Computed values

DFT (r2SCAN) run on amorphous InGaZnO4 quenched at 3 K/ps, In atom (bonded to 5 O at 2.11 to 2.35 Å), defect-free, melt-quenched sample 1 (remark: such values missed their lab check, which had only other elements; a learned potential made the glass) finished: C_Q(¹¹⁵In) = -201 MHz, EFG tensor asymmetry = 0.20
DFT (PBEsol) run on Nd-doped wurtzite GaN with Nd on 25% of cation sites, cell and ions relaxed to zero stress, one Ga36Nd12N48 SQS cell, single ferroelectric domain (remark: not checked against measurements) finished: stiffness matrix element C11 = 226 GPa, stiffness matrix element C12 = 113 GPa, stiffness matrix element C13 = 105 GPa, stiffness matrix element C33 = 240 GPa, stiffness matrix element C44 = 56 GPa
r2SCAN+rVV10 run on W(110) (clean surface), reaction Hf(MeCp)2Me2 → C14H19Hf* + H* (by C-H scission; Hf(MeCp)2Me2 = dimethylbis(methylcyclopentadienyl)hafnium) at a full inhibitor layer of aniline (bound by aniline → C6H6N* + ½ H2; 2.0 per nm²), in-plane cell area 1.48 nm² (remark: not checked against measurements; an unconfirmed saddle) finished: ETS − E(separated reactants) = -0.18 eV, barrier height measured from the adsorbed state = 0.95 eV, shift of the transition-state energy by the inhibitor, inhibited less uninhibited surface, each at its best site = 2.41 eV
TASK on r2SCAN geometries run on Si (Fd-3m) with Bi on 0.463% of the Si sites (2.3×10²⁰ cm⁻³), periodic array of neutral dopants, at the undoped r2SCAN lattice, no spin-orbit coupling (remark: not checked against measurements) finished: energy shift of the top of the valence band on doping, with the cores of the host atoms lined up = -0.010 eV, VBM spectral weight = 100 %, VBM weight on Bi = 0.8 %, CBM shift upon doping, with host-core alignment = -0.039 eV, Bloch character retained by the conduction band edge = 96 %, proportion of the CBM wavefunction residing on Bi = 2.6 %